DFT results

EOM-CCSD predicts that ordered Ba$_{0.75}$Sr$_{0.25}$F$_2$ in #139 has an EOM-CCSD average energy of the F-centre absorption band of 2.75 eV, a position of the lowest-energy component of the F-center band from equation-of-motion CCSD of 2.45 eV and a splitting of the F-center band components at the EOM-CCSD level of 0.58 eV. EOM-CCSD gives fluorite-type magnesium difluoride an EOM-CCSD average energy of the F-centre absorption band of 4.58 eV, a position of the lowest-energy component of the F-center band from equation-of-motion CCSD of 4.58 eV and a splitting of the F-center band components at the EOM-CCSD level of 0.00 eV.